{"compound": "Y6PdBr10", "space_group": "P-1", "system": "electrons", "method": "HSE06+SOC", "thermoelectric power at 600 K and a carrier density of 1e+18 cm⁻³ [μV/K]": -612, "thermoelectric power at 600 K and a carrier density of 1e+19 cm⁻³ [μV/K]": -425, "thermoelectric power at 600 K and a carrier density of 1e+20 cm⁻³ [μV/K]": -238, "thermoelectric power at 600 K and a carrier density of 1e+21 cm⁻³ [μV/K]": -79}
{"compound": "WMo3", "space_group": "P2/m", "method": "DFT (r2SCAN)", "superconducting transition temperature for μ* = 0.10 [K]": 0.65, "superconducting transition temperature for μ* = 0.16 [K]": 0.00}
{"compound": "Na5Dy4Si4O16F", "space_group": "I-4", "method": "DFT (r2SCAN)", "root mean square atomic displacement (Na, ∥ c, 298 K) [Å]": 0.157, "r.m.s. amplitude of thermal vibration of Na transverse to the c-axis at T = 298 K [Å]": 0.106, "root mean square atomic displacement (Dy, ∥ c, 298 K) [Å]": 0.069, "r.m.s. amplitude of thermal vibration of Dy transverse to the c-axis at T = 298 K [Å]": 0.064, "root mean square atomic displacement (Si, ∥ c, 298 K) [Å]": 0.061, "r.m.s. amplitude of thermal vibration of Si transverse to the c-axis at T = 298 K [Å]": 0.067}
{"compound": "CuAlCl4", "space_group": "P-42c", "system": "at 300 K", "method": "DFT (r2SCAN)", "wavenumber below which vibrational modes carry 50% of the heat current [cm^-1]": 25, "wavenumber below which vibrational modes carry 90% of the heat current [cm^-1]": 52}
{"compound": "Ag3CuS2", "space_group": "I41/a", "method": "DFT (r2SCAN)", "εs": 16.4}
{"compound": "Cu2SO4", "space_group": "Fddd", "system": "conduction electrons", "method": "r2SCAN+SOC", "thermoelectric power at 600 K and a carrier density of 1e+18 cm⁻³ [μV/K]": -573, "thermoelectric power at 600 K and a carrier density of 1e+19 cm⁻³ [μV/K]": -376, "thermoelectric power at 600 K and a carrier density of 1e+20 cm⁻³ [μV/K]": -188, "thermoelectric power at 600 K and a carrier density of 1e+21 cm⁻³ [μV/K]": -55}
{"compound": "Mg2Co3CrS8", "space_group": "R-3m", "system": "at 600 K", "method": "DFT (r2SCAN)", "κL,a [W/(m·K)]": 9.1, "LTC along the b-axis [W/(m·K)]": 9.1, "κL along c [W/(m·K)]": 9.4}
{"compound": "ScVSbO6", "space_group": "C2/c", "system": "at 600 K", "method": "r2SCAN+U", "wavenumber below which vibrational modes carry 50% of the heat current [cm^-1]": 76, "wavenumber below which vibrational modes carry 90% of the heat current [cm^-1]": 245}
{"compound": "LiBC", "space_group": "P63/mmc", "method": "DFT (r2SCAN)", "average Li vibrational frequency ωav [cm^-1]": 387, "average B vibrational frequency ωav [cm^-1]": 796, "average C vibrational frequency ωav [cm^-1]": 727}
{"compound": "YAl7N8", "space_group": "Cm", "system": "at 300 K", "method": "DFT (r2SCAN)", "cubic anharmonic force as a percentage of the harmonic force at classical thermal displacements": 12, "percent 4-phonon contribution to τ⁻¹ of heat-carrying phonons": 2}
{"compound": "Wadsley–Roth Nb9VO25", "method": "DFT (r2SCAN)", "formation energy [eV/atom]": -2.86}
{"compound": "GaAlAsP", "space_group": "R3m", "system": "at 300 K", "method": "DFT (r2SCAN)", "intragranular κ_lat along the a axis (grain size 100 nm) [W/(m·K)]": 17, "intragrain lattice thermal conductivity along b for a grain size of 100 nm [W/(m·K)]": 17, "c-axis κph within one 100 nm crystallite [W/(m·K)]": 15}